Computed values

[PBE0-D3(BJ)//ωB97X-D3(BJ)] electron-induced loss of a singly charged hydrogen cation from gas-phase As2H4 leaving neutral AsH2AsH and 2 free electrons, parent molecule: diarsane: thermodynamic threshold (T = 0 K) = 16.59 eV
[CCSD(T)//ωB97X-D3(BJ)] gas-phase DEA channel VO(OH)2 + e⁻ → VO(OH) + OH⁻ (remark: not checked against measurements; some of this molecule's thresholds have a large triples correction): thermodynamic threshold (T = 0 K) = 3.21 eV
[CCSD(T)//ωB97X-D3(BJ)] gas-phase dissociative ionization e⁻ + YMeCl2 → YMeCl⁺ + Cl + 2 e⁻ (remark: not checked against measurements): thermodynamic threshold (T = 0 K) = 11.56 eV
[B2GP-PLYP-D3(BJ)//ωB97X-D3(BJ)] gas-phase ion-pair formation e⁻ + MoO2MeCl → MoO2Cl⁻ + CH3⁺ + e⁻ (remark: not checked against measurements; a ground state's spin is unsure): thermodynamic threshold (T = 0 K) = 10.54 eV
[B2GP-PLYP-D3(BJ)//ωB97X-D3(BJ)] gas-phase dissociative electron attachment e⁻ + iPrOH → iPr⁻ + OH, parent molecule: isopropanol (remark: not checked against measurements): thermodynamic threshold (T = 0 K) = 4.27 eV
[PBE0-D3(BJ)//ωB97X-D3(BJ)] gas-phase DEA reaction MoF4Cl2 + e⁻ → MoF4Cl⁻ + Cl (remark: not checked against measurements): thermodynamic threshold (T = 0 K) = -1.70 eV
[ωB97M-V//ωB97X-D3(BJ)] gas-phase dissociative ionization e⁻ + GaCl2(dmp) → GaCl(dmp)⁺ + Cl + 2 e⁻, dmp: 3-dimethylaminopropyl (remark: not checked against measurements): thermodynamic threshold (T = 0 K) = 10.22 eV
[CCSD(T)//ωB97X-D3(BJ)] the gas-phase dissociative ionization e⁻ + Se(OH)(OMe) → Se(OMe)⁺ + OH + 2 e⁻ (remark: not checked against measurements): thermodynamic threshold (T = 0 K) = 11.64 eV
[B2GP-PLYP-D3(BJ)//ωB97X-D3(BJ)] H⁻ formation from CF3CH=CHF by gas-phase DEA with CF3CCHF as the neutral co-product, parent molecule: (E)-1,3,3,3-tetrafluoropropene (remark: not checked against measurements): thermodynamic threshold (T = 0 K) = 4.44 eV
[ωB97M-V//ωB97X-D3(BJ)] electron-induced loss of a singly charged fluorine cation from gas-phase MgF(OH) leaving neutral Mg(OH) and 2 free electrons (remark: not checked against measurements): thermodynamic threshold (T = 0 K) = 23.50 eV
[ωB97M-V//ωB97X-D3(BJ)] gas-phase dissociative ionization e⁻ + MoCl(NMe2) → MoCl⁺ + NMe2 + 2 e⁻ (remark: not checked against measurements; unsure, as CCSD(T) disagrees): thermodynamic threshold (T = 0 K) = 10.92 eV
[B2GP-PLYP-D3(BJ)//ωB97X-D3(BJ)] gas-phase dissociative electron attachment e⁻ + Mg(iPr)Cl → MgCl⁻ + iPr (remark: not checked against measurements): thermodynamic threshold (T = 0 K) = 0.64 eV
[B2GP-PLYP-D3(BJ)//ωB97X-D3(BJ)] gas-phase ion-pair formation e⁻ + GaMe2(O2CH) → GaMe(O2CH)⁺ + CH3⁻ + e⁻ (remark: not checked against measurements): thermodynamic threshold (T = 0 K) = 10.00 eV
[PBE0-D3(BJ)//ωB97X-D3(BJ)] the gas-phase dissociative ionization e⁻ + Ta(NEt)H3 → TaH3 + NEt⁺ (rearranged) + 2 e⁻ (remark: not checked against measurements): thermodynamic threshold (T = 0 K) = 13.29 eV
[r²SCAN-D4//ωB97X-D3(BJ)] In⁺ + OAc⁻ ion-pair channel in electron collisions with gas-phase In(OAc) (remark: not checked against measurements): thermodynamic threshold (T = 0 K) = 7.14 eV
[CCSD(T)//ωB97X-D3(BJ)] gas-phase electron-impact dissociative ionization CH2FCHF + e⁻ → CH2FCH⁺ (rearranged) + F + 2e⁻, parent molecule: 1,2-difluoroethyl radical (remark: not checked against measurements): thermodynamic threshold (T = 0 K) = 12.18 eV